Simulation summary

Crystal; Space group; System; Theory; Remark; Result
Ir; Fm-3m; free-standing 1.78 nm thick (111) film, 8 atomic layers, with 7.8 H atoms/nm² adsorbed in an ordered layer on the top face, 300 K, current along [10-1]; PBEsol + non-self-consistent spin-orbit coupling on rescaled r2SCAN geometries; not checked against measurements; "ballistic Landauer conductance per width 30.0 G₀/nm; ballistic electrical conductance divided by cross-section area 1.31 ×10¹⁵ S/m²; ratio of ballistic conductance per cross-sectional area to that of the bulk 0.675; conductivity relative to bulk at the same constant relaxation time 0.481; G_bal/G_bal,clean along the same crystal direction 0.794"
CoSi2; Fm-3m; freestanding 1.74 nm (111) film, atomic layers: 17, termination: Si on both faces, as-cut spacing to next Si layer: 1.53 Å, temperature: 300 K, transport direction: [1-21]; DFT-r2SCAN; not checked against measurements; "ballistic Landauer conductance per width 16.0 G₀/nm; ballistic electrical conductance divided by cross-section area 0.715 ×10¹⁵ S/m²; ratio of ballistic conductance per cross-sectional area to that of the bulk 0.881; conductivity relative to bulk at the same constant relaxation time 0.760"
Ru; P63/mmc; free-standing 0.7 nm thick (10-10) film, 6 atomic layers, both faces Ru-terminated and cut 0.78 Å above the next layer, with 8.7 F atoms/nm² adsorbed in an ordered layer on the top face, 300 K, current along [0001]; DFT-r2SCAN; "not checked against measurements; magnetic here, unlike the bulk, perhaps spuriously; functionals differ widely on its moments"; "ballistic conductance per unit width at E − E_F = -0.2 eV 8.94 G₀/nm; ballistic conductance per unit width at E − E_F = -0.1 eV 8.38 G₀/nm; ballistic conductance per unit width at E − E_F = +0.1 eV 7.64 G₀/nm; ballistic conductance per unit width at E − E_F = +0.2 eV 7.13 G₀/nm"
MoP; P-6m2; freestanding 0.84 nm (10-10) film, 6 atomic layers thick, different top and bottom surfaces, ordered adsorption of Cl (9.7 atoms/nm²) on the P-terminated top only, conduction along [1-210] at 300 K; PBEsol on rescaled r2SCAN geometries; "not checked against measurements; the adsorbed atoms are so close that they probably repel and overlap"; "ballistic conductance per unit width at E − E_F = -0.2 eV 6.66 G₀/nm; ballistic conductance per unit width at E − E_F = -0.1 eV 6.79 G₀/nm; ballistic conductance per unit width at E − E_F = +0.1 eV 7.95 G₀/nm; ballistic conductance per unit width at E − E_F = +0.2 eV 7.10 G₀/nm"
TiSi2; Fddd; free-standing 2.34 nm thick (001) film, with a the shortest axis and c the longest, 11 atomic layers, 300 K, current along [100]; RPBE on rescaled r2SCAN geometries; not checked against measurements; "ballistic Landauer conductance per width 15.8 G₀/nm; ballistic electrical conductance divided by cross-section area 0.516 ×10¹⁵ S/m²; ratio of ballistic conductance per cross-sectional area to that of the bulk 0.780; conductivity relative to bulk at the same constant relaxation time 0.572"
W; Im-3m; freestanding 2.24 nm (110) film, thickness 10 ML, temperature 300 K, current direction [1-1-1]; RPBE on rescaled r2SCAN geometries; not checked against measurements; "ballistic conductance per unit width at E − E_F = -0.2 eV 26.7 G₀/nm; ballistic conductance per unit width at E − E_F = -0.1 eV 27.0 G₀/nm; ballistic conductance per unit width at E − E_F = +0.1 eV 30.8 G₀/nm; ballistic conductance per unit width at E − E_F = +0.2 eV 33.7 G₀/nm"
Mo; Im-3m; free-standing 1.1 nm thick (100) film, 7 atomic layers, with 10.1 N atoms/nm² adsorbed in an ordered layer on the top face, 300 K, current along [011]; DFT-r2SCAN; "not checked against measurements; magnetic here, unlike the bulk, perhaps spuriously; another spin state competes"; "ballistic conductance per unit width at E − E_F = -0.2 eV 11.1 G₀/nm; ballistic conductance per unit width at E − E_F = -0.1 eV 11.3 G₀/nm; ballistic conductance per unit width at E − E_F = +0.1 eV 11.7 G₀/nm; ballistic conductance per unit width at E − E_F = +0.2 eV 11.1 G₀/nm"
Cu; Fm-3m; free-standing 1.77 nm thick (110) film, 14 atomic layers, 300 K, current along [1-10]; DFT-r2SCAN; not checked against measurements; "ballistic conductance per unit width at E − E_F = -0.2 eV 27.6 G₀/nm; ballistic conductance per unit width at E − E_F = -0.1 eV 27.3 G₀/nm; ballistic conductance per unit width at E − E_F = +0.1 eV 27.4 G₀/nm; ballistic conductance per unit width at E − E_F = +0.2 eV 27.5 G₀/nm"
NbP; I41md; free-standing 0.66 nm thick (112) film, 6 atomic layers, unlike faces with the top one Nb-terminated, 300 K, current along [1-10]; PBEsol + non-self-consistent spin-orbit coupling on rescaled r2SCAN geometries; "not checked against measurements; functionals differ widely on its moments"; "ballistic conductance per unit width at E − E_F = -0.2 eV 3.32 G₀/nm; ballistic conductance per unit width at E − E_F = -0.1 eV 3.50 G₀/nm; ballistic conductance per unit width at E − E_F = +0.1 eV 4.09 G₀/nm; ballistic conductance per unit width at E − E_F = +0.2 eV 4.30 G₀/nm"
NiSi2; Fm-3m; free-standing 1.26 nm thick (100) film, 9 atomic layers, both faces Si-terminated, 300 K, current along [011]; PBEsol on rescaled r2SCAN geometries; not checked against measurements; "ballistic Landauer conductance per width 12.2 G₀/nm; ballistic electrical conductance divided by cross-section area 0.752 ×10¹⁵ S/m²; ratio of ballistic conductance per cross-sectional area to that of the bulk 1.29; conductivity relative to bulk at the same constant relaxation time 1.36"
Rh; Fm-3m; freestanding 0.67 nm (110) film, thickness 5 ML, temperature 300 K, current direction [1-10]; PBEsol + non-self-consistent spin-orbit coupling on rescaled r2SCAN geometries; "not checked against measurements; functionals differ widely on its moments"; "ballistic Landauer conductance per width 15.0 G₀/nm; ballistic electrical conductance divided by cross-section area 1.74 ×10¹⁵ S/m²; ratio of ballistic conductance per cross-sectional area to that of the bulk 0.760; conductivity relative to bulk at the same constant relaxation time 0.518"
NiAl; Pm-3m; freestanding 1.21 nm (110) film, slab of 6 atomic layers, ordered F adlayer (8.6 atoms/nm²) on the top surface, 300 K, transport along [1-10]; DFT-r2SCAN; not checked against measurements; "ballistic conductance per unit width at E − E_F = -0.2 eV 13.2 G₀/nm; ballistic conductance per unit width at E − E_F = -0.1 eV 14.2 G₀/nm; ballistic conductance per unit width at E − E_F = +0.1 eV 12.9 G₀/nm; ballistic conductance per unit width at E − E_F = +0.2 eV 11.6 G₀/nm"